First-principles data

## tetragonal Hf3Sr4O10 in I4/mmm, No. 139
PBE results
formation enthalpy: -3.23 eV atom⁻¹

## rhombohedral AuRb5P2 in R-3m, No. 166
r2SCAN+rVV10 results
modulus of rigidity: 8.3 GPa
modulus of elasticity: 22 GPa

## Si in P2/m
PBEsol results
formation enthalpy: 0.12 eV atom⁻¹

## monoclinic Ru4NdKP4 in C2/m, No. 12
PBEsol results
cell volume per atom: 17.1 Å³ per atom

## tetragonal Mo5SiP2 in I4/mcm, No. 140
PBE results
cell volume per atom: 14.1 Å³ per atom

## monoclinic scandium orthovanadate (ScVO4) in P2/c, No. 13
r²SCAN results
volumetric mass density: 4.34 g/cm3
formation energy ΔEcp relative to the most competing phases: 57 meV per atom
atomization energy per atom: 6.43 eV atom⁻¹
measured: ScVO4 (I41/amd): density 3600 kg/m³

## hexagonal ZnLuGe in P63/mmc, No. 194
r²SCAN results
volumetric mass density: 9.13 g/cm3
formation energy ΔEcp relative to the most competing phases: -45 meV per atom
atomization energy per atom: 3.89 eV atom⁻¹
density of states at the Fermi energy: 0.14 per eV per atom

## trigonal AlSiP in P3m1, No. 156
r²SCAN results
formation enthalpy: -0.44 eV atom⁻¹